{"formula": "B4LuNi", "sg": "Cmmm, No. 65", "case": "H_i center", "xc": "DFT (r2SCAN)", "E_bind (single H interstitial) [eV]": -1.10, "partial atomic volume of a single added H atom [Å³]": 2.4, "net cell magnetic moment change ΔM for one added H atom [Bohr magnetons]": 0.00}
{"formula": "terbium trialuminide (TbAl3)", "sg": "R-3m, No. 166", "case": "H_i center", "xc": "DFT (r2SCAN)", "remark": "4f moments left out", "E_bind (single H interstitial) [eV]": -0.40, "partial atomic volume of a single added H atom [Å³]": 4.6, "net cell magnetic moment change ΔM for one added H atom [Bohr magnetons]": 0.00}
{"formula": "Al4Pu", "sg": "I4/mmm, No. 139", "case": "H_i center", "xc": "DFT (r2SCAN)", "E_bind (single H interstitial) [eV]": -0.24, "partial atomic volume of a single added H atom [Å³]": 1.5, "net cell magnetic moment change ΔM for one added H atom [Bohr magnetons]": 0.21}
{"formula": "Pd2SrY", "sg": "Pmmn, No. 59", "case": "H_i center", "xc": "DFT (LDA)", "E_bind (single H interstitial) [eV]": 0.54, "partial atomic volume of a single added H atom [Å³]": 7.1, "net cell magnetic moment change ΔM for one added H atom [Bohr magnetons]": 0.00}